{"compound": "α-alumina", "system": "Ga–Cl defect pair (GaAl–ClO), charge -1, atom: Al with 5 O at 1.80 to 2.01 Å and 1 Cl at 2.16 Å, 2.2 Å from the defect", "method": "r2SCAN meta-GGA", "Bader charge of Al (ground state) [e]": 2.50, "change in the Bader charge of Al (from the perfect crystal) [e]": -0.02}
{"compound": "copper dialuminide (CuAl2)", "space_group": "I4/mcm", "system": "C16 type", "method": "r2SCAN meta-GGA", "Bader charge of Al (on the site beside 4 Cu and 7 Al) [e]": 1.03, "Bader charge of Cu (on the site beside 2 Cu and 8 Al) [e]": -2.07}
{"compound": "amorphous Al2O3 between Mo(110) electrodes with 6.2 more O per nm²", "system": "Al atom (bonded to 4 O at 1.77 to 1.88 Å; 2.6 Å from the defect's centre; 2.5 Å into the amorphous Al2O3 from the electrode's outer plane) at H on O's site (1.0 Å outside the electrode's outer plane) in a stack", "method": "r2SCAN meta-GGA", "remark": "one small model of the interface; the stack has a lower, rebuilt form", "Bader charge of Al (ground state) [e]": 2.48, "gain of electrons on the atom with a core hole (in the bands within about 1 eV of the Fermi level)": 0.08}
{"compound": "bare Al(111)", "system": "surface Al atom (bonded to 9 Al, and to I of the adsorbate; 0.2 Å above the adsorbate-free surface's top heavy atom; one of 2 alike) beside intact adsorbed SiH2I2, coverage 0.91 per nm²", "method": "r²SCAN on r²SCAN+rVV10 geometries", "Bader charge of Al (ground state) [e]": 0.43, "Bader charge of Al (with the core hole, counting its charge) [e]": -0.92}
{"compound": "Ni3Si", "space_group": "Pm-3m", "system": "added Al atom, having taken the site of one Ni, which it pushed off", "method": "r2SCAN meta-GGA", "Bader charge of Al [e]": 2.23, "magnetic moment of Al [μB]": 0, "relaxation volume [Å³]": 21.9, "shortest Al-Ni distance [Å]": 2.30, "shortest Al-Si distance [Å]": 2.60}
{"compound": "wurtzite aluminum nitride", "system": "Sc–S defect pair (ScAl–SN), charge +1, atom: Al with 3 N at 1.85 to 1.86 Å and 1 S at 2.20 Å, 2.2 Å from the defect", "method": "r2SCAN meta-GGA", "Bader charge of Al (ground state) [e]": 2.38, "change in the Bader charge of Al (from the perfect crystal) [e]": -0.02}
{"compound": "rhombohedral perovskite lanthanum aluminate", "system": "N–Ca defect pair (NO–CaLa), charge +2, atom: Al with 5 O at 1.73 to 2.10 Å and 1 N at 1.84 Å, 1.8 Å from the defect", "method": "r2SCAN meta-GGA", "Bader charge of Al (ground state) [e]": 2.47, "change in the Bader charge of Al (from the perfect crystal) [e]": -0.05}
{"compound": "(101) facet of SiO2 in the α-cristobalite phase capped with 4.9 NH2 per nm²", "system": "Al atom (in AlCl2; bonded to 2 Cl, and to 2 N of the surface) of the adsorbed product of the step N-H* + AlCl3 → N-AlCl2* + HCl, coverage = 0.61/nm2", "method": "r²SCAN on r²SCAN+rVV10 geometries", "remark": "one of several forms of this termination; the surface is metastable, as it has a lower form; the product may have lower forms", "Bader charge of Al (ground state) [e]": 2.41, "Bader charge of Al (with the core hole, counting its charge) [e]": 2.66, "adsorbate's gain of Bader electrons with the core hole (which overstates the charge transfer)": 0.36}
{"compound": "pristine GaN (10-10) facet", "system": "Al atom (in CH3Al; bonded to C, and to 2 N and Ga of the surface) of reacted AlMe3 (split into CH3Al (on Ga and N) and 2 × CH3 (on Ga)), coverage = 1.01/nm2", "method": "r²SCAN on r²SCAN+rVV10 geometries", "remark": "other products may be lower", "Bader charge of Al (ground state) [e]": 2.30, "Bader charge of Al (with the core hole, counting its charge) [e]": 2.35, "adsorbate's gain of Bader electrons with the core hole (which overstates the charge transfer)": 0.51}